DFT results

According to DFT-r2SCAN, Ge on Al's site at the prismatic stacking fault on (11-20) in AlN [P63mc] (with a shift of 1/2[1-101], charge +1) has a Bader charge on Ge at the site closest to the fault plane of 2.03 e, a shortest interatomic distance from Ge at the site adjacent to the fault plane (closest site) of 1.85 angstrom, a Bader charge on Ge in the bulk-like region far from the fault of 2.08 e and a shortest interatomic distance to Ge at a site far from the fault of 1.871 angstrom. According to DFT-PBEsol, wurtzite GaN containing 8.33 at.% scandium relative to total cations ((0001) film, -1% epitaxial strain, one Ga44Sc4N48 SQS supercell) (remark: the same calculation in r2SCAN+rVV10 missed its lab check) has an ε_∞ perpendicular to c of 5.88 and an ε_∞ parallel to c of 6.13. At the DFT-r2SCAN level, an O atom (bonded to 1 In, 1 Ga and 1 Zn; 2.43 Å from the defect) at an O vacancy (charge 0; the missing O was bonded to 2 In and 2 Zn; nearest metals In at 1.7 Å, Zn at 1.8 Å, In at 2.4 Å, Ga at 3.0 Å and Zn at 3.5 Å) in InGaZnO4 with an amorphous structure (remark: such values missed their lab check; a learned potential made the glass; includes a lasting rearrangement of the glass) shows a C_Q(¹⁷O) of 4.95 MHz and an electric field gradient asymmetry parameter of 0.37. According to RPBE//r2SCAN+rVV10, the reaction N-MoF5* + NH3 → N-MoF4(NH2)* + HF (co-reactant's ligand exchange; following N-H* + MoF6 → N-MoF5* + HF; the grafted Mo is bonded to one N of the surface; one surface proton has also moved) on β-Si3N4(0001) with 6.0 surface NH2 and 6.0 surface NH species per square nanometre (in-plane supercell area 1.50 nm²) (remark: not checked against measurements) has an adsorption energy prior to reaction, negative for binding of 0.04 eV, a ΔE_rxn from the separated reactants to the separated products of 0.80 eV, an energy of the separated products relative to the separated reactants, at the best site found of 0.88 eV, a ΔE_rxn from the separated reactants to the adsorbed products, prior to desorption of 0.59 eV and a desorption energy of the volatile product of 0.21 eV. At the PBEsol on rescaled r2SCAN geometries level, the Si_Cu-N_i pair in copper [Fm-3m, cubic] (108-atom host supercell) (remark: not checked against measurements) shows an E_b of the most stable configuration found (E_b > 0 for attraction) of 0.391 eV. According to DFT-PBEsol, antipolar Pbca Hf0.5Zr0.5O2 co-doped with 3.12% Ta on the cation sublattice and 1.56% N on the anion sublattice (zero external stress, random alloy modelled by one Zr16Hf15TaO63N SQS) (remark: not checked against measurements) has an energy above the polar orthorhombic phase (Pca2_1) of -12.4 meV per formula unit. According to rev-vdW-DF2, the reaction Al(N(CH3)2)(Me-amd)* → Al(N(CH3)2)* + Me-amd* on Al/Sc-terminated Al3Sc(111) (Me-amd: N,N'-dimethylacetamidinate) (remark: DFT didn't follow the whole path) has a d_TS(Al-N), breaking bond of 2.78 angstrom, a magnitude of the imaginary vibrational wavenumber at the saddle point, slab kept rigid of 58 cm^-1, a Bader charge on the adsorbate in the transition state (net) of -1.13 e and a zero-point energy correction to the forward activation energy of -0.02 eV. According to ωB97X-D3(BJ), the gas-phase reaction HN(CH3)2 + SiH(OSiH3)3 → H2 + Si(OSiH3)3(N(CH3)2) (second reactant: a molecular model of a hydride; surface modeled: silica) has a H–N bond distance (reacting bond, first reactant) of 1.01 angstrom, a Mayer bond order in reactant 1 of the H–N bond involved in the reaction of 0.98, a r(Si-H) for the reacting bond of reactant 2 of 1.47 angstrom, a Si–H Mayer bond order in the second reactant (reacting bond) of 0.97 and a Hirshfeld partial charge on Si at the reaction site of the second reactant of 0.56 e. According to DD-PBE0 on HSE06 geometries, a P–B defect pair (P_Si–B_Si) in α-quartz silica [P3221, trigonal] (charge -1, spin 1/2, about C1 symmetry, nucleus: O with 1 B at 1.49 Å and 1 P at 1.60 Å, 1.6 Å from the atom with the most spin) (remark: this charge is never the stable one) has an a_iso(¹⁷O) of -100 MHz, a uniaxial hyperfine constant b of the oxygen-17 nucleus (A∥ = a + 2b) of -35.2 MHz, a C_Q(¹⁷O) of -6.92 MHz and a Voronoi atomic spin population ρ of 0.188 electrons. At the DFT-PBEsol level, Cu6/(NH2 + H)/Si(100)-(2×1) (one pair on each dimer, all NH2 on the same side of the row) (most stable cluster geometry obtained, surface reaction not included) (remark: the same calculation in r2SCAN+rVV10 missed its lab check; an atom lies within the surface; may include a change of the surface itself; includes the cost of raising sunken adatoms to the surface; a larger cell may hold a lower, longer shape; rests on an intact structure that is metastable against reacting with the surface) shows a detachment energy of one atom to an isolated adatom of 0.56 eV. At the PBEsol on rescaled r2SCAN geometries level, a free-standing 1.17 nm thick (001) film of MoSi2 [I4/mmm] (9 atomic layers, both faces Si-terminated and cut 1.29 Å above the next Mo layer, 300 K, current along [010]) (remark: not checked against measurements) shows a ballistic-limit G/W (chemical potential shift Δμ = -0.2 eV) of 7.31 G₀/nm, a ballistic-limit G/W (chemical potential shift Δμ = -0.1 eV) of 3.75 G₀/nm, a ballistic-limit G/W (chemical potential shift Δμ = +0.1 eV) of 5.12 G₀/nm and a ballistic-limit G/W (chemical potential shift Δμ = +0.2 eV) of 6.78 G₀/nm. At the HISS level, vacant O site near the junction of Si4O5N2 with the (001) surface of Si (a-Si4O5N2, 4.7 Å from interface 1, 2-Si-bonded site, E_F at Si VBM, chemical potential from the O2 molecule) (remark: one site in one model; the defect moves or rebonds away from this site; probably a metastable form; not checked against measurements) shows a formation energy (q = +1) of 6.60 eV. At the DFT-r2SCAN level, the N-N pair (interstitial N) in Ir [Fm-3m] (108-site supercell) (remark: not checked against measurements; the interaction reaches far, so further shells and periodic images may matter) shows an E_b of the most stable configuration found (E_b > 0 for attraction) of 0.323 eV. According to DFT-r2SCAN, Re at the coincidence interface of Mo(110) with β-Si3N4(0001) (substituting for Mo 1.0 Å from the interface plane, one solute atom per 1.05 nm², matched at 15:2 surface cells, rotated by 19.5°, Si3N4 strained by 3.6% and 1.5%) (remark: not checked against measurements; an idealized interface, with no sites tried inside the Si3N4) has a segregation energy ΔE_seg from a bulk Mo substitutional site (negative if bound) of -0.12 eV. At the r2SCAN ΔSCF on r2SCAN+rVV10 geometries level, an O atom (bonded to C and Si, and to Hf of the surface) of intact adsorbed SiMe3(OMe) on amorphous HfO2 with a surface OH density of 6.7 nm⁻² (0.84 nm⁻² coverage) (remark: its lab check passed, but had no case like this; one small patch, and a learned potential made the glass) shows an O 1s BE (vs. E_vac of the adsorbate-free surface, one-point calibration to experiment) of 537.35 eV, a ΔE_B(O 1s) relative to the substrate line of 3.00 eV, an O 1s XPS shift due to initial-state effects, measured from the substrate's own peak of 1.88 eV and an O 1s final-state shift vs. the substrate line of 1.12 eV. According to PBEsol ΔSCF on r2SCAN+rVV10 geometries, a surface O atom (bonded to 3 Ru, and to Al of the adsorbate; 0.1 Å above the adsorbate-free surface's top heavy atom) beside intact adsorbed AlEt3 on Ru(0001), with a quarter layer of O in hcp hollows (2×2) (coverage 0.99 per nm²) (remark: its lab check passed, but had no case like this) has an O 1s binding energy (referenced to the Fermi level, calibrated to one measured line) of 530.96 eV. According to r2SCAN+rVV10, the band of the antisymmetric Mo-N stretch of NH2 bonded to two Mo (one mode per cell) at the reacting site after the step NH3 → NH2* + H* (NH3 dissociates at a bond to H) on pristine Mo(110) (1.1 nm² per periodic cell) (remark: such values missed their lab check in r2SCAN+rVV10; the product may have lower forms) has a ν̃_harm of 342 cm^-1 and a harmonic wavenumber ν̃ of the deuterated analogue (D instead of H) of 318 cm^-1. At the DFT-HSE06 level, a Li–F defect pair (Li_Ga–F_O) in β-gallium oxide (global-minimum configuration found for each charge state) (remark: the supercell may bias an open shell's anisotropy; not checked against measurements) shows a lowest principal value of the force dipole tensor at defect charge q = +1, Fermi level at the top of the valence band (positive when it dilates the crystal) of -1.6 eV, an elastic dipole P_mid (intermediate eigenvalue, positive for outward expansion of the crystal), charge +1, E_F = VBM of 3.4 eV and a highest elastic dipole principal value for the defect with charge +1, Fermi level at the top of the valence band (expansion positive) of 7.0 eV. At the rev-vdW-DF2 level, CHCHCHCC* → CHCHCH* + C2* on Al-terminated θ-CuAl2(001) (remark: this method missed its lab check) shows a transition-state energy relative to the adsorbed reactant of 0.98 eV. At the r2SCAN-D4//ωB97X-D3(BJ) level, the gas-phase dissociation ZnMe(OiPr) → Zn(OiPr) + CH3 (remark: not checked against measurements) shows a BDE at 0 K of 2.99 eV. According to scalar-relativistic r2SCAN, an isolated pair of neutral Kr and Bi atoms (lowest electronic state found, the interaction energy over the bare nuclei's repulsion) (remark: not checked against measurements) has an interatomic screening function at 0.35 Å separation of 0.0829, an interatomic screening function at 0.4 Å separation of 0.0655, an interatomic screening function at 0.45 Å separation of 0.0519, an interatomic screening function at 0.5 Å separation of 0.0412, an interatomic screening function at 0.6 Å separation of 0.0271 and an interatomic screening function at 0.7 Å separation of 0.0187. According to DFT-PBEsol, a Pb atom occupying an Al lattice site in sapphire (alumina) (defect charge of +1) has a smallest eigenvalue of the on-site force-constant matrix of Pb of 23.6 eV/Å², an intermediate principal value of the onsite force-constant tensor Φ_ii of the lead atom of 34.7 eV/Å² and a largest eigenvalue of the on-site force-constant matrix of Pb of 34.7 eV/Å². According to TASK, interstitial-type O defect near the boundary of a SiO2 layer on Si3N4 (d = 5.5 Å from interface 1 into a-SiO2, bonding: 2 Si (q = 0), 2 Si (q = -2)) (remark: one site in one model; a metastable level in HSE06; the defect moves or rebonds away from this site; the same calculation in HSE06 missed its lab check) has a (0/-1) charge transition level above the a-Si3N4 VBM of 0.98 eV. At the HSE06+D3(BJ) level, an O vacancy near the interface of amorphous HfO2 on monolayer WS2 (3.2 Å into the amorphous HfO2 from interface 1, at a site bonded to 3 Hf) (remark: one site in one model; this method missed its lab check) shows an isotropic HFCC (177Hf) of the atom with the largest spin population, charge state +1 of 266.1 MHz.